First-principles data

HISS run on interstitial C near the SiO2/4H-SiC interfaces on both polar faces, Δz = 6.8 Å into 4H-SiC from interface 1 (SiO2 on the (0001) Si face), bonded to 1 C + 2 Si when q = +2 and to 1 C + 3 Si when q = -2 (remark: one site in one model; a lower state of another sort isn't counted; the same calculation in HSE06 missed its lab check) finished: thermodynamic charge-state transition energy (+2/+1) measured from the valence band top of 4H-SiC = 1.12 eV